1. Mn2FeTe3 (space group R32), -1.5% biaxial strain in the (0001) plane: PBE perpendicular strain ε⊥ along the (0001) normal 1.832 %